At the optB88-vdW//rev-vdW-DF2 level, the reaction TaCp2(NH)* → TaCp2N* + H* on N-terminated ε-TaN(10-11) (remark: the same calculation in rev-vdW-DF2 missed its lab check) shows an activation barrier relative to the adsorbed reactant of 1.46 eV.

According to optB88-vdW on rev-vdW-DF2 geometries, an ordered monolayer of the thiol C7H8S (R-SH → RS* + ½ H2, R = benzyl) on clean copper (100) surface (4.51 molecules per nm², 2 per cell) (remark: this kind of calculation missed its lab check; without the metal adatoms that real thiolates bind; such changes were mostly too negative; noisy by about 0.05 eV) has a Φ$_{coated}$ − Φ$_{uncoated}$ of -1.33 eV.